Compound & Space group & System & Functional & Remark & CBM effective mass [m_0] \\
\hline
CuGaSi2O6 & C2/c & on the lattice of CuAlSi2O6 & DFT (PBEsol) & - & 0.64 \\
HfPtS4 (hafnium platinum sulfide) & P2/m & - & DFT (r2SCAN) & - & 0.45 \\
GaAlB2N4 & Cm & -3% biaxial strain in the (100) plane, other dimensions held & DFT (PBEsol) & doubtful & 0.59 \\
GeSnSi4N8 & P1 & -2.4% uniaxial strain along [100] & DFT (PBEsol) & - & 0.35 \\
MgTiO3 & P4mm & - & mBJ & doubtful & 1.33 \\
Mg4SnSiO8 & F-43m & +1.5% biaxial strain in the (001) plane & PBE+D3(BJ) & - & 0.32 \\
Zn5S3SeTe & Imm2 & -0.5% biaxial strain in the (001) plane & LAK & - & 0.18 \\
BaSrZr2O6 & Fm-3m & -2.4% biaxial strain in the (001) plane & GLLB-SC & - & 0.55 \\
In2GaAl3N6 (indium gallium aluminum nitride) & Cm & -0.75% biaxial strain in the (001) plane & DFT (PBEsol) & - & 0.20 \\
SnPtS2Se2 & - & two-dimensional (2D) nanosheet & RPBE & - & 0.53 \\
AlGaZnO4 & R3m & - & DFT (PBE) & - & 0.25 \\
InAlPAs & Pmm2 & +1.5% shear strain between [100] and [001] & rSCAN & - & 0.31 \\